| crystal | space group | case | theory | cell volume per atom [Å³/atom] |
|---|---|---|---|---|
| Ag3NbS2TeSe | Cm | -2% biaxial strain in the (001) plane | vdW-DF3-opt1 | 27 |